Simulation summary

Calculations on AlCuMn₂Si₃ [I4mm] with DFT (r2SCAN) yield a volume per atom of 12 Å³/atom.
With hybrid DFT (HSE06), we obtain for F₆Li₂Zr [Fddd] a calculated band gap of 9.2 eV.